First-principles data

ScTiCo2Si2(011) surface (Pmn21) | r2SCAN meta-GGA | surface formation energy 1.81 J m-2
Pt2Au3 (R-3m) | r2SCAN meta-GGA | rigidity modulus 38 GPa | modulus of elasticity 106 GPa
SrSi4O9 (Pbcm) | r2SCAN meta-GGA | volume 14.0 Å^3/atom
Sn12Ge4Si (Fd-3m) | HSE06 hybrid DFT | computed Eg 0.68 eV
BaAcMgFeO5 (P4mm) | HSE06 hybrid DFT | E_f -2.67 eV atom⁻¹
Lu3AuO6 (P-1) | the study of doping limits (r2SCAN, against HSE06's band edges) | p-type Fermi-level pinning energy above the valence-band maximum 0.62 eV | n-type Fermi-level limit below EC 0.77 eV
Ho3Pt2(10-11) surface (R-3) | r2SCAN meta-GGA | surface formation energy 1.07 J m-2
Cs10Si4Te3 (R3m) | r2SCAN+rVV10 | bulk modulus B0 11 GPa
TaW3 (Cmcm) | r2SCAN meta-GGA | net magnetic moment μ 0.00 μB per atom
LiPN2 (I-42d), (100) surface | r2SCAN+rVV10 | surface formation energy 2.55 J m-2
TiPt5Si (P4/mmm) | DFT-LDA | D_calc 16.94 g/cm^3 | energy relative to competing phases -28 meV per atom | electronic density of states at the Fermi level N(EF) 0.19 per eV per atom
Na3Ru4O12 (R-3) | r2SCAN meta-GGA | net magnetic moment μ 0.00 μB per atom
Ce2Ac2O7 (Fd-3m) | HSE06 hybrid DFT | computed Eg 4.09 eV
SrCa2N2 (C2/m) | r2SCAN meta-GGA | net magnetic moment μ 0.00 μB per atom
Cu(NO3)2 (I41/a) | r2SCAN+U+rVV10 | rigidity modulus 4 GPa | modulus of elasticity 10 GPa
Zr3TaN4 (Pm-3m) | r2SCAN meta-GGA | net magnetic moment μ 0.00 μB per atom
MgBeF4 (Cmcm) | r2SCAN+rVV10 | rigidity modulus 42 GPa | modulus of elasticity 102 GPa
CaBeO2 (I-42d) | r2SCANh | net magnetic moment μ 0.00 μB per atom
Ti6Sn2O (P-3m1) | r2SCAN meta-GGA | rigidity modulus 34 GPa | modulus of elasticity 95 GPa
Ga5IrSi3O15 (P21/m) | HSE06 hybrid DFT | volume 11.5 Å^3/atom
Cu4ZnAl (P4/nmm) | r2SCAN meta-GGA | E_f -0.17 eV atom⁻¹
B13N11 (C2/m) | r2SCAN meta-GGA | computed minimum direct energy gap 0.39 eV
TlSr2Cr2OsO12 (C2/c) | r2SCAN meta-GGA (remark: the magnetic order is undecided) | maximum local magnetic moment 0.32 μB | Js 0.04 T | energy of the lowest non-ferromagnetic order relative to the ferromagnetic state 0.0 meV per magnetic atom
Mn2Os3Si (P-62m) | r2SCAN meta-GGA | volume 13.5 Å^3/atom
PtInTe4 (P2/m) | r2SCAN+rVV10 | E_f -0.35 eV atom⁻¹
BaBe2As2 (I4/mcm) | HSE06 hybrid DFT | computed Eg 1.48 eV
AcGaThN2 (P21/m) | r2SCAN meta-GGA | D_calc 9.86 g/cm^3 | energy relative to competing phases 237 meV per atom | cohesion energy 5.53 eV atom⁻¹ | electronic density of states at the Fermi level N(EF) 0.52 per eV per atom
Mg3CdTe4 (I-42m) | r2SCAN+rVV10 | E_f -0.90 eV atom⁻¹
Cu2HgSnSe3S (Cm), neutral Se vacancy, Se-rich | r2SCAN meta-GGA | energy of formation 1.49 eV
Sr2SnO4 (Pbam) | RPBE | H adsorption energy (RPBE) -0.03 eV
β-SnSe (Cmcm) | r2SCAN+rVV10 | E_f -0.46 eV atom⁻¹; vs experiment: formation enthalpy -94.5 kJ/mol (β, 298 K)
NiAs-type TiAs (P63/mmc) | r2SCAN+rVV10 | net magnetic moment μ 0.00 μB per atom